DFT results

r2SCAN predicts that ullmannite (NiSbS) has a density of states within about 0.4 eV of the Fermi energy of 0.452 states/eV per atom.
PBEsol predicts that ordered Cs0.5Li0.5Br0.5Cl0.5 in P4/nmm, tetragonal (remark: doubtful) has a direction-averaged hole mass mh (harmonic mean) of 0.802 mₑ.
GFN1-xTB (tight binding) gives Sb substituting for Pt (site 4 of 4) in Pt4S3Se5 in P3m1 (1 in 12) a density of states within about 0.4 eV of the Fermi energy of 0.434 states/eV per atom.
PET-MAD-S 1.6 (machine-learned potential) gives AgPdRb2F6 in I4/mmm, tetragonal a VRH shear modulus G of 19.86 GPa, a Young's modulus (Voigt–Reuss–Hill average) of 53.85 GPa, an elastic constant C11 of 86.96 GPa, an elastic constant C12 of 58.88 GPa, an elastic constant C13 of 40.02 GPa and an elastic constant C33 of 107.4 GPa.
PBE predicts that Ag substituting for Cu in CuCdF4 in I4/mcm, tetragonal (1 in every 4 substituted) has a unit cell dimension a of 5.481 Å, a c of 10.56 Å, an average nearest-neighbor distance at the 4-coordinate dopant site of 2.091 Å and an atomic volume change ΔΩ/Ω0 of 2.576 %.
PET-OMat-S (machine-learned potential) gives Al3PtCoRh in Immm, orthorhombic a VRH shear modulus G of 69.20 GPa, a Young's modulus (Voigt–Reuss–Hill average) of 184.1 GPa, a max. Γ phonon freq. (computed cell) of 359.6 cm⁻¹, a VRH Poisson's ratio of 0.330, a speed of sound (longitudinal, polycrystalline) of 5.483 km s⁻¹ and a polycrystalline transverse sound velocity of 2.761 km s⁻¹.
r2SCAN gives a neutral Al self-interstitial in AlIn2Sb3 in P3m1, trigonal (24-atom host supercell) a calculated largest spacing between adjacent energy levels near the Fermi level of 0.304 eV and a calculated energy of the lowest unoccupied state relative to the highest occupied state of 0.000 eV.
PBEsol predicts that a (10-10) film of NiAs (about 9 Å thick, with P for the outermost As) has a density of states within about 0.2 eV of the Fermi energy of 0.694 states/eV per atom.
PBEsol predicts that the (001) ullmannite-type PdSbSe surface (9.5 Å thick film) has a density of states within about 0.2 eV of the Fermi energy of 0.412 states/eV per atom.
AM05 predicts that Hf substituting for Ti in NbTiO4 in I-4m2, tetragonal (1 in every 5 substituted) (remark: doubtful: the smearing may have much effect on the result) has a spin polarization ratio near the Fermi energy of 30.34 %, a total spin moment ms of the cell of 2.004 μB and a largest atomic spin magnetic moment of 0.334 μB.
PBE gives the (001) baddeleyite-type HfO2 surface (7.9 Å thick film) (remark: doubtful: a label or description may not fit the structure that was computed) a conduction band minimum below the vacuum level of 2.88 eV. When HfO2 (phase not stated) is measured, the electron affinity is 2.5 eV.
LDA gives NbCs2SbO6 in Fm-3m, cubic (remark: doubtful) a direction-averaged hole mass mh (harmonic mean) of 0.859 mₑ.
PET-MAD-S 1.6 (machine-learned potential) gives the (100) NbSiAs surface in P4/nmm, tetragonal (10.5 Å thick film) a surface energy σ of 2.00 J/m2.
WC predicts that TaTi3Si4 in Pmmm, orthorhombic has a density of states within about 0.4 eV of the Fermi energy of 0.582 states/eV per atom.
LDA predicts that the (11-20) surface of CdHgSeTe in P3m1 (4.4 Å film) has an ionization potential of 5.66 eV.
PBE+D3(BJ) gives a 2D form of BiSbS3 in R3m, rhombohedral (2L) a calculated E_gap of 0.62 eV.
PBE+D3(BJ) predicts that a 2D form of SnTiS2Se2 in C2/m, monoclinic (1 ML) has a density of states within about 0.2 eV of the Fermi energy of 0.216 states/eV per atom.
PBEsol gives the (010) ZnMg5O6 surface in Cmmm, orthorhombic (19.0 Å thick film) a calculated E_gap of 2.36 eV.
PBE gives Si substituting for Ga in GaP in I-4m2 (under +1.2% of biaxial strain in the (001) plane, 1 in 16) a unit cell dimension a of 3.938 Å, a c of 5.431 Å, an average nearest-neighbor distance at the 4-coordinate dopant site of 2.311 Å and an atomic volume change ΔΩ/Ω0 of -0.375 %.
PBE predicts that a neutral C vacancy in MgCu2ZrC2 in P4/mmm (24-atom cell) has a largest displacement magnitude among host-lattice atoms of 0.101 Å.
r2SCAN gives VWC2 in Pmm2, orthorhombic a unit cell dimension a of 2.766 Å, a cell length b of 2.875 Å and a c of 4.972 Å.
WC predicts that the (010) AlGaInAs3 surface in Imm2, orthorhombic (6.2 Å thick film) has a conduction band minimum below the vacuum level of 4.70 eV.
HSE06+D3(BJ) gives ordered KBr0.75Cl0.25 in Pm-3m, cubic a calculated largest spacing between adjacent energy levels near the Fermi level of 5.690 eV and a calculated energy of the lowest unoccupied state relative to the highest occupied state of 5.690 eV.
PET-MAD-S 1.6 (machine-learned potential) predicts that a neutral vacant Si site (site 2 of 4) in PbSi4C5 in R3m, rhombohedral (30-atom cell, chemical potentials of the pure elements) has a defect formation enthalpy ΔHf of 0.63 eV.